WZrO<sub>4</sub> (I4<sub>1</sub>/amd) was studied in r²SCAN+U, where its modulus of elasticity in shear equals 143 GPa and its modulus of elasticity equals 366 GPa.
Within r2SCAN meta-GGA, ScGaO3 (R3c) is found to have a modulus of elasticity in shear of 83 GPa and a modulus of elasticity of 219 GPa.
Within r2SCAN meta-GGA, Bi<sub>2</sub>Sr<sub>3</sub>O (Cmcm) is found to have a modulus of elasticity in shear of 22 GPa and a modulus of elasticity of 54 GPa.
Within r2SCAN meta-GGA, V3W2Mo (P-3m1) is found to have a modulus of elasticity in shear of 59 GPa and a modulus of elasticity of 165 GPa.
monoclinic Y2O3 (C2/m) was studied in r²SCAN+rVV10, where its modulus of elasticity in shear equals 71 GPa and its modulus of elasticity equals 185 GPa. Measurements on Y2O3 (Ia-3) find a shear modulus of 65 GPa. Measurements on Y2O3 (cubic, Ia-3) find a Young's modulus of 179 GPa (ceramic).
Ga<sub>2</sub>Sr<sub>3</sub>O<sub>6</sub> (R3) was studied in r2SCAN meta-GGA, where its modulus of elasticity in shear equals 33 GPa and its modulus of elasticity equals 87 GPa.
Within r2SCAN meta-GGA, ZnSrOSe (P6<sub>3</sub>mc) is found to have a modulus of elasticity in shear of 31 GPa and a modulus of elasticity of 79 GPa.
Nb<sub>4</sub>Co<sub>2</sub>Te<sub>13</sub> (C2/m) was studied in r²SCAN+rVV10, where its modulus of elasticity in shear equals 16 GPa and its modulus of elasticity equals 42 GPa.